We ran r²SCAN on Ba2CrSbO6 [P63/mmc, No. 194] and found that its shear elastic modulus is 91 GPa and its modulus of elasticity is 225 GPa.
We ran r2SCAN+rVV10 on SrPd2In [Pna21, No. 33] and found that its shear elastic modulus is 26 GPa and its modulus of elasticity is 72 GPa.
We ran r²SCAN on InAl31N32 [P-43m, No. 215] and found that its shear elastic modulus is 128 GPa and its modulus of elasticity is 319 GPa.
We ran r²SCAN on Ni6O7 [P-1, No. 2] and found that its shear elastic modulus is 89 GPa and its modulus of elasticity is 229 GPa.
When FeCo6Al5 [Cmmm, No. 65] is calculated with r²SCAN, the shear elastic modulus is 122 GPa and the modulus of elasticity is 298 GPa.
When MoCoP2 [P63/mmc, No. 194] is calculated with GGA-PBEsol, the shear elastic modulus is 130 GPa and the modulus of elasticity is 328 GPa.
We ran r²SCAN on La3Pt4Al4 [Immm, No. 71] and found that its shear elastic modulus is 37 GPa and its modulus of elasticity is 100 GPa.
When Ag16ZnGa6B8PoS32 [I-4] is calculated with r²SCAN, the shear elastic modulus is 16 GPa and the modulus of elasticity is 45 GPa.
When Sr8Ca18HgO27 [R-3m, No. 166] is calculated with r²SCAN, the shear elastic modulus is 68 GPa and the modulus of elasticity is 170 GPa.
We ran r²SCAN on LiCuIn2Te4 [I-4, No. 82] and found that its shear elastic modulus is 16 GPa and its modulus of elasticity is 42 GPa.
When InSe [Pnnm, No. 58] is calculated with r²SCAN, the shear elastic modulus is 18 GPa and the modulus of elasticity is 43 GPa.
We ran r²SCAN on Zr2Ti3Os [R-3m, No. 166] and found that its shear elastic modulus is 52 GPa and its modulus of elasticity is 140 GPa.
We ran r²SCAN on Y3Al3Cr2O12 [Ia-3d] and found that its shear elastic modulus is 99 GPa and its modulus of elasticity is 253 GPa.
When LaRuSi3 [I4mm, No. 107] is calculated with GGA-PBEsol, the shear elastic modulus is 67 GPa and the modulus of elasticity is 170 GPa.
When Zr5N3 [C2/c, No. 15] is calculated with r²SCAN, the shear elastic modulus is 112 GPa and the modulus of elasticity is 280 GPa.
When Fe2O3 (R-3c) is measured, the shear modulus is 95.2 GPa (hematite) and the Young's modulus is 200 GPa (hematite, approximate). When α-Fe2O3 [R-3c] is calculated with r2SCAN+U, the shear elastic modulus is 93 GPa and the modulus of elasticity is 243 GPa.